r²SCAN run on ReAu5Bi3Sb3As6 (P-3), (20-21) surface finished: surface energy per unit area = 0.45 J m-2
r²SCAN run on trigonal Sc4Ta2B6N3 (P-3m1), (10-13) surface plane finished: surface energy per unit area = 2.36 J m-2
r²SCAN run on hexagonal Be3Ta2N4 (P63/mmc), (0001) surface plane finished: surface energy per unit area = 1.42 J m-2
PBEsol run on A15 Mo3Sn (Pm-3n), (1 0 0) surface plane finished: surface energy per unit area = 2.23 J m-2
r²SCAN run on tetragonal Hf3Os2Au2 (I4/mmm), (0 0 1) surface plane finished: surface energy per unit area = 1.45 J m-2
r²SCAN run on tetragonal LuTi2Ni4Pd5 (P4/mmm), (1 0 0) surface plane, spin-restricted finished: surface energy per unit area = 2.10 J m-2
r²SCAN run on cubic Ag2CdO4 (Fd-3m), (3 1 1) surface plane (remark: perhaps lowered by a distortion) finished: surface energy per unit area = 0.57 J m-2
r²SCAN+rVV10 run on orthorhombic K5Tl3O (Immm), (0 1 1) surface plane finished: surface energy per unit area = 0.27 J m-2
r²SCAN run on lead-tin yellow type I (Pb2SnO4) (P42/mbc), (1 1 0) surface plane finished: surface energy per unit area = 0.35 J m-2
r²SCAN run on triclinic BiHf4Zr3O16 (P1), (0 3 2) surface plane (remark: may be polar) finished: surface energy per unit area = 1.19 J m-2
r²SCAN run on orthorhombic Nb5Co (Cmmm), (1 0 0) surface plane, spin-restricted finished: surface energy per unit area = 2.24 J m-2
r²SCAN run on orthorhombic SrNi4B (Pnma), (0 1 1) surface plane, spin-restricted finished: surface energy per unit area = 1.35 J m-2
r²SCAN run on Gd4Cu2O (I4/mmm), (112) surface finished: surface energy per unit area = 1.01 J m-2
r²SCAN run on MnAl2GeN4 (Pmn21), (110) surface finished: surface energy per unit area = 1.93 J m-2
r²SCAN run on tetragonal Cs3ZnF5 (I4/mcm), (1 1 0) surface plane finished: surface energy per unit area = 0.31 J m-2
r²SCAN run on orthorhombic TaPt2 (Immm), (0 0 1) surface plane finished: surface energy per unit area = 2.44 J m-2
r²SCAN run on Li6TlSn8Br24 (P-1), (011) surface (remark: perhaps lowered by a distortion) finished: surface energy per unit area = 0.13 J m-2
r²SCAN+rVV10 run on orthorhombic Rb3CrSe4 (Pnma), (0 1 0) surface plane finished: surface energy per unit area = 0.29 J m-2
r²SCAN+rVV10 run on trigonal TlCu3O2 (P-3m1), (0001) surface plane finished: surface energy per unit area = 0.39 J m-2
r²SCAN+rVV10 run on orthorhombic ordered GeTe0.25Se0.75 (Pmn21), (1 1 0) surface plane finished: surface energy per unit area = 0.34 J m-2
r²SCAN run on orthorhombic NbVN3 (Cmcm), (1 3 2) surface plane finished: surface energy per unit area = 1.45 J m-2
r²SCAN run on InGaF4 (Cc), (100) surface finished: surface energy per unit area = 0.14 J m-2
r²SCAN run on Zr5Ge4 (P41212), (210) surface finished: surface energy per unit area = 1.77 J m-2
r²SCAN run on orthorhombic Zr2Co2Ga3Al7 (Pma2), (0 1 3) surface plane, spin-restricted finished: surface energy per unit area = 1.55 J m-2